Q: What does a collision-limit estimate on ωB97M(2)//PBE0-D3(BJ) give for the gas-phase reaction Te(OiPr)2 → Te(OiPr) + OiPr (remark: not checked against measurements)?
A: The upper bound on log10(k∞/s⁻¹) at 200 °C is -7.5, the upper bound on log10(k∞/s⁻¹) at 300 °C is -2.6 and the upper bound on log10(k∞/s⁻¹) at 400 °C is 0.8.

Q: What does a collision-limit estimate on ωB97M-V//PBE0-D3(BJ) give for the gas-phase reaction Y(Me-amd)3 → Y(Me-amd)2 + Me-amd (Me-amd: N,N'-dimethylacetamidinato) (remark: not checked against measurements)?
A: The upper bound on log10(k∞/s⁻¹) at 200 °C is -33.5, the upper bound on log10(k∞/s⁻¹) at 300 °C is -24.2 and the upper bound on log10(k∞/s⁻¹) at 400 °C is -17.6.

Task: estimate the a collision-limit estimate on r2SCAN-D4//PBE0-D3(BJ) result for the gas-phase reaction AsH2Me → AsH2 + Me (remark: not checked against measurements).
Answer: upper bound on log10(k∞/s⁻¹) at 200 °C -9.0, upper bound on log10(k∞/s⁻¹) at 300 °C -4.3 and upper bound on log10(k∞/s⁻¹) at 400 °C -1.1

Q: What does a collision-limit estimate on PBE0-D3(BJ) give for the gas-phase reaction ZrCp(OMe)3 → ZrCp(OMe)2 + OMe (remark: not checked against measurements)?
A: The upper bound on log10(k∞/s⁻¹) at 200 °C is -27.1, the upper bound on log10(k∞/s⁻¹) at 300 °C is -19.0 and the upper bound on log10(k∞/s⁻¹) at 400 °C is -13.2.

Q: What does a collision-limit estimate on r2SCAN-D4//PBE0-D3(BJ) give for the gas-phase reaction InMe3(NHMe2) → InMe3 + HNMe2 (remark: not checked against measurements)?
A: The upper bound on log10(k∞/s⁻¹) at 200 °C is 9.8, the upper bound on log10(k∞/s⁻¹) at 300 °C is 11.2 and the upper bound on log10(k∞/s⁻¹) at 400 °C is 12.2.

Q: What does a collision-limit estimate on ωB97M-V//PBE0-D3(BJ) give for the gas-phase reaction Ti(GeH3)(NMe2)3 → Ti(NMe2)3 + GeH3 (remark: not checked against measurements; unsure, as CCSD(T) disagrees)?
A: The upper bound on log10(k∞/s⁻¹) at 200 °C is -6.6, the upper bound on log10(k∞/s⁻¹) at 300 °C is -2.3 and the upper bound on log10(k∞/s⁻¹) at 400 °C is 0.8.

Q: What does a collision-limit estimate on ωB97M-V//PBE0-D3(BJ) give for the gas-phase reaction Sn(MeCp)2 → Sn(MeCp) + MeCp (remark: not checked against measurements)?
A: The upper bound on log10(k∞/s⁻¹) at 200 °C is -7.7, the upper bound on log10(k∞/s⁻¹) at 300 °C is -2.7 and the upper bound on log10(k∞/s⁻¹) at 400 °C is 0.7.

Q: What does a collision-limit estimate on CCSD(T)//PBE0-D3(BJ) give for the gas-phase reaction BMe(NH2)2 → BMe(NH2) + NH2 (remark: not checked against measurements)?
A: The upper bound on log10(k∞/s⁻¹) at 200 °C is -39.4, the upper bound on log10(k∞/s⁻¹) at 300 °C is -29.2 and the upper bound on log10(k∞/s⁻¹) at 400 °C is -22.1.

Task: estimate the a collision-limit estimate on r2SCAN-D4//PBE0-D3(BJ) result for the gas-phase reaction MnCp(CO)2(SMe2) → MnCp(CO)2 + Me2S (remark: not checked against measurements; a ground state's spin is unsure).
Answer: upper bound on log10(k∞/s⁻¹) at 200 °C 3.4, upper bound on log10(k∞/s⁻¹) at 300 °C 6.3 and upper bound on log10(k∞/s⁻¹) at 400 °C 8.3

Task: estimate the a collision-limit estimate on ωB97M(2)//PBE0-D3(BJ) result for the gas-phase reaction [GaCl2(OtBu)]2 → 2 GaCl2(OtBu) (remark: not checked against measurements).
Answer: upper bound on log10(k∞/s⁻¹) at 200 °C -6.4, upper bound on log10(k∞/s⁻¹) at 300 °C -1.6 and upper bound on log10(k∞/s⁻¹) at 400 °C 1.7

Task: estimate the a collision-limit estimate on r2SCAN-D4//PBE0-D3(BJ) result for the gas-phase reaction HfI → Hf + I (remark: not checked against measurements; spin-orbit coupling is treated only roughly; the program warned about an electronic state).
Answer: upper bound on log10(k∞/s⁻¹) at 200 °C -20.0, upper bound on log10(k∞/s⁻¹) at 300 °C -14.0 and upper bound on log10(k∞/s⁻¹) at 400 °C -9.8

Task: estimate the a collision-limit estimate on ωB97M-V//PBE0-D3(BJ) result for the gas-phase reaction Si(NHEt)(OMe)3 → Si(OMe)3 + NHEt (remark: not checked against measurements).
Answer: upper bound on log10(k∞/s⁻¹) at 200 °C -31.1, upper bound on log10(k∞/s⁻¹) at 300 °C -22.2 and upper bound on log10(k∞/s⁻¹) at 400 °C -15.9